Computed values

* MgTlP (R3̄m, No. 166): r2SCAN+rVV10 nearest neighbours (Mg–P) 2.57 Å, nearest neighbours (Tl–P) 3.05 Å
* Pb₂MgO₂Cl₂ (C2/m, No. 12): r2SCAN+rVV10 electron mass (at 12° from a) 0.27 m_e, electron mass (along b) 0.49 m_e, electron mass (at 12° from the normal to the ab plane) 0.91 m_e
* Ba₂CuAg₃Sb₄ (P4̄m2, No. 115): r2SCAN+rVV10 colour CIELAB (L*) 70, colour CIELAB (a*) -1, colour CIELAB (b*) -7, colour CIELAB (C*) 7
* RbTlIrCl₆ (P312, No. 149): r2SCAN+rVV10 shifted to the HSE06 gap refractive index at 589 nm (across c) 1.29, refractive index at 589 nm (along c) 1.93
* Ca₂NpN₃ (C2/m, No. 12): r2SCAN meta-GGA states at Fermi level with spin-orbit coupling 0.14 per eV per atom
* ScPt₆Cu (P4/mmm, No. 123): r2SCAN meta-GGA wavelength (dip in reflectance) 610 nm, reflectance (dip in reflectance) 54 %
* MgZn₂Al₂ (I4/mmm, No. 139): r2SCAN meta-GGA elastic constant (C11) 103 GPa, elastic constant (C12) 74.6 GPa, elastic constant (C13) 32.4 GPa, elastic constant (C33) 171 GPa, elastic constant (C44) 34.6 GPa, elastic constant (C66) 31.5 GPa
* YScInAl (P4mm, No. 99): r2SCAN meta-GGA unscreened plasma energy of free electrons 3.36 eV, least unscreened plasma energy over polarisations 3.15 eV, lowest plasmon 13.23 eV, plasmonic quality −ε1/ε2 at 633 nm 0.04, sunlight absorbed by an opaque piece 42 %, daylight through a 10 nm film 20 %
* K2AgAcF8 (P-1): HSE06 hybrid DFT calculated band gap 2.94 eV
* Pd₆PtAl (P4/mmm, No. 123): r2SCAN meta-GGA calculated band gap 0.00 eV
* FeGeIrO₆ (P3̄1c, No. 163): HSE06 hybrid DFT calculated band gap 0.71 eV
* Y₈C₃Se₃S (R3̄m, No. 166): r2SCAN meta-GGA shear modulus 64.3 GPa, Young's modulus 156 GPa, Poisson ratio 0.22, density 5.25 g/cm³, hydrostatic bulk modulus 91.6 GPa, universal anisotropy index 0.20
* Zn₂AlSb(OH)₁₂ (P3̄, No. 147): r2SCAN+rVV10 energy above hull 4 meV/atom, cohesive energy 4.02 eV/atom, density 3.31 g/cm³, formation energy with spin-orbit coupling -1.440 eV/atom
* Rb₂ZnGe₂O₆ (C222₁, No. 20): HSE06 hybrid DFT calculated band gap 4.80 eV
* CsScBr4 (C2/c): r2SCAN+rVV10 shifted to the HSE06 gap onset of direct absorption at 1 per μm 4.33 eV, calculated onset above band gap 0.09 eV, onset of direct absorption at 10 per μm 4.55 eV, direct absorption at 589 nm 0.00 per μm, efficiency of an ideal solar cell 0.5 μm thick by direct absorption 0.0 %
* La2MgZn (P4/mmm): r2SCAN meta-GGA reflectance (450 nm) 64 %, reflectance (550 nm) 60 %, reflectance (633 nm) 61 %, reflectance (650 nm) 61 %